{"formula": "single Ir impurity in hydrogenated a-SiC with 42% H", "case": "charge state 0, averaged over the lowest-energy site in each cell", "xc": "HSE06 on r2SCAN geometries", "remark": "not checked against measurements; the glass is a bond-switching model; charge or spin leaves the guest in some cells", "E_sol (ref. free Ir atom) [eV]": -5.69}
{"formula": "clean Ge(111)-2×2 with adatoms", "case": "reaction B(CH3)3(g) → B(CH3)2* + CH3* (dissociative adsorption; B(CH3)2 goes to the Ge rest atom and CH3 to the Ge adatom) at an adatom and the nearest rest atom (bare Ge and bare Ge), 1.66 nm² cell", "xc": "transition-state theory on rev-vdW-DF2//r2SCAN+rVV10", "remark": "r2SCAN+rVV10 missed its lab check on barriers", "log10 k (s⁻¹) for barrier crossing from the adsorbed state, 300 °C": 3.3, "log10 k (s⁻¹) for barrier crossing from the adsorbed state, 400 °C": 4.7, "log10 k (s⁻¹) for barrier crossing from the adsorbed state, 500 °C": 5.8}
{"formula": "inward N diffusion at stepped Ru(10-15)", "case": "5 N adatoms per cell (4.9 per nm²), the least tightly bound one going from its lowest-energy adsorbed state to its lowest-energy absorbed state up to 2.15 Å deep, the rest staying on the surface", "xc": "BEEF-vdW + harmonic transition-state theory on rescaled rev-vdW-DF2 geometries and vibrations", "remark": "not checked against measurements; a lower route may have been missed", "log10 of the rate coefficient in 1/s at 200 °C": -4.3, "log10 of the rate coefficient in 1/s at 300 °C": -1.3, "log10 of the rate coefficient in 1/s at 400 °C": 0.8}
{"formula": "single Os adatom on a MoTe2 monolayer", "xc": "r2SCAN+rVV10", "closest Te separation at the diffusion saddle point (lowest-barrier hop) [Å]": 2.51, "elevation above the unadsorbed surface's outermost atom at the activated state of the easiest hop [Å]": 1.78, "Bader charge at the transition state of the lowest-barrier hop [e]": -0.15, "absolute Hirshfeld spin moment of the adatom at the saddle point of the easiest hop [μ_B]": 1.69}
{"formula": "zinc oxide", "case": "Ag–Sn complex (AgZn–SnZn), charge +2, spin 1/2, about C1 symmetry, nucleus: Sn with 5 O at 1.96 to 2.15 Å, part of the defect, 3.24 Å from the atom with the most spin", "xc": "DD-PBE0 on HSE06 geometries", "remark": "the isotropic part lacks core polarization", "isotropic component of the tin-119 hyperfine tensor [MHz]": 26.7, "¹¹⁹Sn dipolar hyperfine coupling T (A∥ = a_iso + 2T) [MHz]": 0.58}
{"formula": "a-GaZnO (Ga:Zn = 1:1)", "case": "O atom (bonded to 2 Ga and 1 Zn; 2.72 Å from the defect) at an O vacancy holding two H (charge 0; as two H on metals; the missing O was bonded to 2 Ga and 1 Zn; nearest metals Ga at 1.7 Å, Ga at 2.0 Å, Zn at 2.4 Å, Zn at 3.0 Å and Zn at 3.3 Å)", "xc": "DFT-r2SCAN", "remark": "such values missed their lab check; a learned potential made the glass", "¹⁷O QCC (C_Q) [MHz]": 4.53, "ηQ": 0.49}
{"formula": "amorphous Ga2O3", "case": "Ga atom (bonded to 5 O; 3.68 Å from the defect) at interstitial H (charge -1; as H on metal; nearest metals Ga at 1.6 Å, Ga at 2.0 Å, Ga at 2.7 Å, Ga at 2.9 Å and Ga at 2.9 Å)", "xc": "DFT-r2SCAN", "remark": "not checked against measurements; a learned potential made the glass; usually not the lowest form at this charge; without the cell's charged background, about 0.2 eV higher per unit of positive charge; with the core hole its sign may differ", "Ga 1s XPS binding energy shift (initial-state approximation) referenced to the mean of all Ga sites in the defect-free film [eV]": -0.04, "initial-state chemical shift of the Ga 1s XPS binding energy from the same atom's defect-free value [eV]": -0.09}
{"formula": "the reaction MoO2Br2* → MoOBr2* + O* on Mo(110) precovered with 10.7 NH per nm²", "case": "1.12 nm² cell", "xc": "harmonic transition-state theory on rev-vdW-DF2", "remark": "this method missed its lab check on clean surfaces' barriers; the layer rearranges into a higher form than its reference, and a lower one may exist; the barrier may be far too high, as the path may not begin at the reactant's lowest pose; may be too fast, as any rise to the separated fragments isn't counted", "log10 of the forward rate constant in s⁻¹ at 200 °C": -0.2, "log10 of the forward rate constant in s⁻¹ at 300 °C": 2.0, "log10 of the forward rate constant in s⁻¹ at 400 °C": 3.5}
{"formula": "an O vacancy with added SH near the interface of amorphous Al2O3 on amorphous InGaZnO4", "case": "0.6 Å into the amorphous Al2O3 from interface 1", "xc": "HISS", "remark": "one site in one model; a metastable level in HSE06; the passivant doesn't stay bonded at the defect; the defect moves or rebonds away from this site; includes a wider rearrangement of the stack; an unsure charge correction; its depth differs with its charge; the same calculation in HSE06 missed its lab check", "Et − Ev (+5/+4), a-InGaZnO4 [eV]": 1.57}
{"formula": "CH2C(O)CHCO* fragmentation step giving CH2C(CH)O* + CO* on an Pt(111) slab", "xc": "rev-vdW-DF2", "TS bond distance of the cleaving C–C bond [Å]": 2.17, "rigid-slab imaginary frequency at the first-order saddle point, given as a positive number [cm^-1]": 408, "net Bader charge of the adsorbate at the transition state [e]": -0.12, "change in forward activation energy on including zero-point energy [eV]": -0.08}
{"formula": "H elimination from adsorbed Rh(hfac)(CO)2, Rh(hfac)(CO)2* → Rh(CF3C(O)CC(CF3)O)(CO)2* + H*, on Rh(211) at a NH precoverage of 5.6 nm⁻²", "case": "1.78 nm² cell, hfac: hexafluoroacetylacetonate", "xc": "r2SCAN+rVV10//rev-vdW-DF2", "remark": "the same calculation in rev-vdW-DF2 missed its lab check on clean surfaces' barriers; the slab's lower magnetic state isn't used; it binds differently on the clean surface", "ΔΔE_TS (covered − clean, each vs. gas phase) [eV]": 1.31}
{"formula": "melt-quenched amorphous InGaZnO4 (quench rate 3 K/ps)", "case": "Ga atom (with a share of the trapped electrons; neighbours O at 1.85, 1.90 and 1.90 Å; nearest metal Zn at 2.71 Å; 1.59 Å from the defect) at an O vacancy (charge 0; the missing O was bonded to 1 In, 1 Ga and 1 Zn; nearest metals Ga at 1.6 Å, Zn at 1.6 Å, In at 1.9 Å, Ga at 3.5 Å and Ga at 3.6 Å)", "xc": "DFT-r2SCAN", "remark": "a learned potential made the glass", "number of s electrons gained within the atom's sphere on introducing the defect": 0.07}
{"formula": "substitutional Mg at the Co site 1.9 Å below the Co/Si-terminated CoSi2(110) surface", "case": "Mg does not stay on-site when relaxed", "xc": "RPBE on rescaled rev-vdW-DF2 geometries", "remark": "the same calculation in rev-vdW-DF2 missed its lab check on pure metals; a host atom moved far off its site; metastable, as the impurity lies over 1 eV lower away from the site", "substitution energy of Mg for Co relative to solid Mg and ferromagnetic bulk Co [eV]": 2.11, "E_seg (vs. equivalent site 3.8 Å deep, negative when this site is preferred) [eV]": -1.00}
{"formula": "HZO", "sg": "Pc", "case": "N on the O site (NO), at an O site coordinated by 2 Hf and 2 Zr (mean distance 2.19 Å), magnetic moment 0 μB in charge state +5 and 1 μB in charge state +4, metastable configuration in charge state +5", "xc": "DFT-r2SCAN", "remark": "it has rearranged away from the named sites; one charge is never the lowest (negative U); an unsure charge correction; one charge would lose its carrier to a band; a lower structure may be missing; from an extrapolated curve; such values missed their lab check", "Franck–Condon energy EFC in final charge state +5, from the ground-state geometry of initial charge state +4 [eV]": 0.77, "Huang–Rhys factor S for relaxation in charge state +5 from the geometry of charge state +4": 21}
{"formula": "the gas-phase protolysis Ga(OH)2F + H2O → Ga(OH)3 + HF", "xc": "collision-limit rate theory on ωB97M-V//ωB97X-D3(BJ)", "remark": "this method missed its lab check on rates; no saddle was found, and the real rate may be far lower", "log10 P_rxn per collision (upper limit, 100 °C, high-P limit)": -4.3, "log10 P_rxn per collision (upper limit, 200 °C, high-P limit)": -3.5, "log10 P_rxn per collision (upper limit, 300 °C, high-P limit)": -3.0, "log10 P_rxn per collision (upper limit, 400 °C, high-P limit)": -2.6}
{"formula": "rutile titanium dioxide", "sg": "P4_2/mnm", "case": "Cr on the Ti site (CrTi), total magnetic moment 2 μB for q = 0 and 3 μB for q = -1", "xc": "DFT-HSE06", "remark": "depends on the cell's size; the host also self-traps holes; such energies were too low in their lab check", "vertical luminescence energy for valence-band hole capture, initial defect charge -1 [eV]": 0.09, "vertical photoionisation energy for hole release from charge state 0 [eV]": 2.16}
{"formula": "reaction Ir(cod)(Cp)* → Ir(Cp)* + cod* on Ir(111) precovered with 7.4 O per nm²", "case": "1.61 nm² cell, cod: 1,5-cyclooctadiene", "xc": "RPBE//rev-vdW-DF2", "remark": "DFT didn't follow the whole path; the reactant is unbound in this method, so this means little", "activation energy from the adsorbed reactant [eV]": 1.31}
{"formula": "the aqueous oxidation of the Si-Si bond of SiH3-SiH3 (a cluster model of silicon) by HO2⁻", "case": "no further explicit waters, etchant at 1 mol/L, multistep oxidation", "xc": "ωB97M-V/C-PCM//B3LYP-D4", "remark": "this method missed its lab check; with so few waters the separated reactants lie too high, so the etchant seems too reactive", "ΔGPC relative to isolated reactants (T = 25 °C) [kJ/mol]": -544.3}
{"formula": "a-InGaO (In:Ga = 1:5)", "case": "O atom (neighbours Ga at 1.85 Å (which has 4 O), Ga at 1.96 Å (4 O), Ga at 1.97 Å (4 O); 1.74 Å from the defect) at an O vacancy with one H 3.0 Å away (charge 0; as H on metal; the missing O was bonded to 3 Ga; the metals nearest to the vacant site are Ga at 1.6 Å, Ga at 1.8 Å, Ga at 2.2 Å, Ga at 3.5 Å and Ga at 3.5 Å)", "xc": "HSE06 on r2SCAN geometries", "remark": "a learned potential made the glass; this form is never the stable one in HSE06", "s-orbital spin population in the atom's PAW sphere [electrons]": 0.012, "p-projected spin density integrated over the atomic PAW sphere [electrons]": 0.054}
{"formula": "α-aluminum oxide", "case": "C–Zr complex (CO–ZrAl), charge 0, spin 1/2, about C1 symmetry, nucleus: O with 4 Al at 1.86 to 1.97 Å, 2.63 Å from the atom with the most spin", "xc": "PBEsol on HSE06 geometries", "¹⁷O isotropic hyperfine coupling constant [MHz]": -19.7, "axial component of the ¹⁷O hyperfine tensor, (A∥ − A_iso)/2 [MHz]": -5.60, "nuclear quadrupole coupling constant of ¹⁷O [MHz]": 2.01, "spin density integrated over the atom's Voronoi cell [electrons]": 0.037}
{"formula": "cubic gallium aluminum phosphide (Ga3AlP4)", "sg": "P-43m", "case": "Na on the Al site (NaAl), ordered alloy", "xc": "DFT-HSE06", "free-to-bound emission linewidth at room temperature (electron capture in charge state -1) [eV]": 0.31}
{"formula": "(NH2 + H)/GaN(10-10) (one Ga-NH2 bond per top Ga, one N-H bond per top N)", "case": "surface N atom (bonded to 2 H and Ga, and to Ga of the adsorbate; donating an H bond to N; level with the adsorbate-free surface's top heavy atom) beside the adsorbed product of the step N-H* + GaMe3 → N-GaMe2* + CH4, surface coverage 1.01 nm⁻²", "xc": "r2SCAN on r2SCAN+rVV10 geometries", "remark": "the product may have lower forms", "Bader effective charge of nitrogen in the ground state [e]": -1.41, "net Bader charge of the core-ionized nitrogen atom, core-hole charge included [e]": -1.33}
{"formula": "unsupported 12-cation-layer (011) slab cleaved from ferroelectric o-HfO2 (Pca21)", "case": "spontaneous polarization along c, positive termination takes up 1 OH⁻ and negative termination 1 H⁺, both per 37 Å²", "xc": "r2SCAN on r2SCAN+rVV10 geometries", "remark": "not checked against measurements; the bare film is only metastable", "formation energy per pair of surface charges from the clean film and H2O (negative when energetically favoured) [eV]": -3.701}
{"formula": "clean RuAl(110) surface", "case": "ordered monolayer of the alcohol C10H5F17O (R-OH → RO* + ½ H2, R = 1H,1H,2H,2H-perfluorodecyl), 3.19 × 10¹⁴ molecules/cm², 2 per cell", "xc": "optB88-vdW on rev-vdW-DF2 geometries", "remark": "not checked against measurements; r2SCAN+rVV10's magnetism here may be an artefact", "grafting energy per molecule from the vapour onto the ungrafted surface (favourable when negative) [eV]": -2.25}
{"formula": "an O vacancy near the interface of orthorhombic Hf0.5Zr0.5O2(100) on amorphous Al2O3", "case": "1.3 Å into the amorphous Al2O3 from interface 1, total charge +1, reaction: H in the O vacancy → the vacancy + H on a nearby anion", "xc": "HISS", "remark": "one path at one site in one model; not checked against measurements", "forward reaction barrier [eV]": 2.44, "Ea,rev [eV]": 0.12, "energy of reaction (final minus initial state) [eV]": 2.32}
{"formula": "splitting of surface-bound Al(CH3)2Cl into surface-bound Al(CH3)2 and Cl on the Al/Ir-terminated (110) face of IrAl already carrying 2.9 PF3 adsorbates per square nanometer", "case": "A = 1.02 nm²", "xc": "RPBE//rev-vdW-DF2", "remark": "a bond is so stretched that an adsorbate may be little more than its pieces; it may split as it lands; no saddle was found on the path", "peak energy of the proposed reaction pathway with respect to the adsorbed reactant [eV]": 0.35}
{"formula": "MoCl4/MoSi2(112) adsorption system (tetragonal phase, Si-terminated, 16.9 Si/nm² preadsorbed)", "case": "A = 1.24 nm²", "xc": "rev-vdW-DF2", "remark": "the surface itself rearranges; the layer rearranges into a lower form than its reference; the layer has a lower arrangement that the search missed", "net Bader charge of the adsorbate [e]": -1.29, "change in work function due to adsorption [eV]": 0.48, "harmonic ν_max of the adsorbate [cm^-1]": 350}
{"formula": "wurtzite-structure GaN containing 8.33 at.% strontium and 8.33 at.% tin relative to total cations", "case": "fully relaxed Ga40Sr4Sn4N48 supercell, one special quasi-random structure", "xc": "r2SCAN+rVV10", "mean Born effective charge of Ga, ⊥ c [e]": 2.67, "mean BEC of Ga along c [e]": 2.78, "mean Born effective charge of Sr, ⊥ c [e]": 2.29, "mean BEC of Sr along c [e]": 2.43, "mean Born effective charge of Sn, ⊥ c [e]": 3.29, "mean BEC of Sn along c [e]": 3.59}
{"formula": "O dangling bond (backed by one Si) with added H near the interface of amorphous SiO2 on monolayer MoS2", "case": "in the amorphous SiO2, 0.7 Å away from interface 2", "xc": "r2SCAN+rVV10", "remark": "one site in one model; includes a wider rearrangement of the stack; a lower structure may be missing; the same calculation in HSE06 missed its lab check", "binding energy relative to a free H atom, positive if bound, Fermi level at the gap center of 1L MoS2 [eV]": 4.64, "binding energy (positive if bound) relative to a free H atom, Fermi level at the CBM of monolayer MoS2 [eV]": 3.77}
{"formula": "bcc tantalum", "case": "substitutional Y atom (YTa)", "xc": "DFT-PBEsol", "remark": "this method missed its lab check", "relaxation volume [Å^3]": 7.6, "strain derivative of the formation energy under tensile biaxial strain in the (110) plane [meV/%]": -94, "slope of defect formation energy vs. axial tensile strain, uniaxial stress in the [100] direction [meV/%]": -26}
{"formula": "a-InZnO (In:Zn = 5:1)", "case": "In atom (bonded to 5 O; to 6 O without the defect; 2.48 Å from the defect) at an O vacancy holding two H (charge +2; as one H on metal and a hydroxyl; the missing O was bonded to 2 In and 1 Zn; nearest metals Zn at 1.8 Å, In at 2.2 Å, In at 2.5 Å, In at 3.4 Å and In at 3.4 Å)", "xc": "DFT-r2SCAN", "remark": "such values missed their lab check, which had only other elements; a learned potential made the glass", "C_Q(¹¹⁵In) [MHz]": -257, "ηQ": 0.86}
{"formula": "Ga interstitial near the interface of noncrystalline SiO2 on noncrystalline InGaZnO4 (model 2)", "case": "0.5 Å into the amorphous InGaZnO4 from interface 2, bonded to 5 O at charge +3, bonded to 1 In + 3 O at charge +1", "xc": "DFT-HSE06", "remark": "one site in one model; one charge is only metastable; includes a wider rearrangement of the stack; the defect moves or rebonds away from this site; not converged with the cell's size; its depth differs with its charge; this method missed its lab check", "Et − Ev (+3/+2), a-InGaZnO4 [eV]": 3.82, "thermodynamic transition level (+3/+2), energy below the conduction band minimum of amorphous InGaZnO4 [eV]": -1.20, "Et − Ev (+3/+2), a-SiO2 [eV]": 4.55, "thermodynamic transition level (+3/+2), energy below the conduction band minimum of amorphous SiO2 [eV]": 2.92}